Computed values

Formula	Space group	System	Functional	Remark	Result	lab value
YCuOSe	P4/nmm	under an applied pressure of 5 GPa	DD-PBE0	-	calculated direct band gap 2.560 eV	YCuOSe (P4/nmm) at ambient pressure: optical gap = 2.58 eV (polycrystal, bulk)
intermetallic HfCu<sub>2</sub>	P6/mmm	(0001)-plane biaxial strain: +0.75%	HSEsol	without LO-TO splitting	top zone-centre optical mode 227 cm^-1	-